First-principles data

| crystal | symmetry | theory | result |
|---|---|---|---|
| Co4NiPt3 | Immm | DFT-r2SCAN | worst-axis resistivity scaling figure of merit ρ0 × λ 10.2 ×10⁻¹⁶ Ω m²; spin polarization P of the electric current 37 % |
| HfSc4P5 | Immm, No. 71 | DFT-r2SCAN | worst-axis resistivity scaling figure of merit ρ0 × λ 37.3 ×10⁻¹⁶ Ω m² |
| Ti2MnFePt2Ga2 | P-4m2 | DFT-r2SCAN | worst-axis resistivity scaling figure of merit ρ0 × λ 21.5 ×10⁻¹⁶ Ω m²; spin polarization P of the electric current 12 % |
| Bi2Ag2Ba | P21/m, No. 11 | r²SCAN+rVV10 | worst-axis resistivity scaling figure of merit ρ0 × λ 96.3 ×10⁻¹⁶ Ω m² |
| GaZn3Pt4Sr2 | P-4m2, No. 115 | DFT-r2SCAN | worst-axis resistivity scaling figure of merit ρ0 × λ 29.6 ×10⁻¹⁶ Ω m² |
| RhZn13 | C2/m | DFT-r2SCAN | worst-axis resistivity scaling figure of merit ρ0 × λ 17.9 ×10⁻¹⁶ Ω m² |
| YCo2Sb2 | P4/nmm | DFT-r2SCAN | worst-axis resistivity scaling figure of merit ρ0 × λ 22.9 ×10⁻¹⁶ Ω m²; spin polarization P of the electric current 27 % |
| Rh2PtGa3 | P-3m1 | DFT-r2SCAN | worst-axis resistivity scaling figure of merit ρ0 × λ 12.1 ×10⁻¹⁶ Ω m²; spin polarization P of the electric current 6 % |
| Al3CuSc2 | P63/mmc, No. 194 | DFT-r2SCAN | worst-axis resistivity scaling figure of merit ρ0 × λ 16.2 ×10⁻¹⁶ Ω m² |
| ScZr4Ti | P-1 | DFT-r2SCAN | worst-axis resistivity scaling figure of merit ρ0 × λ 29.6 ×10⁻¹⁶ Ω m² |
| alpha-Pa | - | DFT-r2SCAN | worst-axis resistivity scaling figure of merit ρ0 × λ 4.12 ×10⁻¹⁶ Ω m² |
| AgScY4 | P4/mmm, No. 123 | DFT-r2SCAN | worst-axis resistivity scaling figure of merit ρ0 × λ 71.3 ×10⁻¹⁶ Ω m²; spin polarization P of the electric current -19 % |
| Al2CuRhLa | P4/nmm, No. 129 | DFT-r2SCAN | worst-axis resistivity scaling figure of merit ρ0 × λ 22.6 ×10⁻¹⁶ Ω m² |
| Mn2Sc5C7 | Cmmm, No. 65 | DFT-r2SCAN | worst-axis resistivity scaling figure of merit ρ0 × λ 276 ×10⁻¹⁶ Ω m² |
| NiSrBa | C2/m, No. 12 | r²SCAN+rVV10 | worst-axis resistivity scaling figure of merit ρ0 × λ 102 ×10⁻¹⁶ Ω m² |
| In2AgMg4Sr | R-3m, No. 166 | DFT-r2SCAN | worst-axis resistivity scaling figure of merit ρ0 × λ 27.5 ×10⁻¹⁶ Ω m² |